First-principles data

Q: What does DD-r2SCANH with spin-orbit coupling give for Ga5Ag5Te6S4 (C222)?
A: The calculated E_gap is 1.27 eV.

Q: What does VASP (PBEsol), unrelaxed give for Ni3Ge alloyed with 3% Si occupying Ge sites?
A: The anti-phase boundary (APB) energy on the primary slip plane is 763 mJ/m², the cross-slip plane antiphase boundary energy is 593 mJ/m² and the lattice parameter change on solute addition is -0.224 %.